Computed values

Q: What does transition-state theory on optB88-vdW//r2SCAN+rVV10 give for Mo(CO)6 adsorbed on a full inhibitor layer of 2,2,6,6-tetramethyl-3,5-heptanedione (enol) (bound by Hthd + OH* → C11H19O2* + H2O; 1.4 per nm²), less one molecule per cell, on amorphous SiO2 with 4.1 OH per nm² (1.45 nm² cell) (remark: not checked against measurements; one patch of a glass that a learned potential made; the slab has a lower form; with estimated vibrations)?
A: The Arrhenius activation energy of molecular desorption (250 °C) is 0.94 eV, the log10 of the rate constant of molecular desorption in s⁻¹ (150 °C) is 5.2, the log10 of the rate constant of molecular desorption in s⁻¹ (250 °C) is 7.4 and the log10 of the rate constant of molecular desorption in s⁻¹ (350 °C) is 8.8.

Q: What does transition-state theory on optB88-vdW//r2SCAN+rVV10 give for MoO2Cl2 adsorbed on a full inhibitor layer of benzotriazole (bound by benzotriazole + NH2* → C6H4N3* + NH3; 3.4 per nm²), less one molecule per cell, on amorphous Si<sub>3</sub>N<sub>4</sub> film surface with NH<sub>2</sub> and NH site densities of 4.3 and 4.3 nm⁻², respectively (A = 1.16 nm² per cell) (remark: not checked against measurements; one patch of a glass that a learned potential made; the slab has a lower form; with estimated vibrations)?
A: The Arrhenius activation energy of molecular desorption (400 °C) is 1.13 eV, the log10 of the rate constant of molecular desorption in s⁻¹ (250 °C) is 6.3, the log10 of the rate constant of molecular desorption in s⁻¹ (400 °C) is 8.8 and the log10 of the rate constant of molecular desorption in s⁻¹ (550 °C) is 10.3.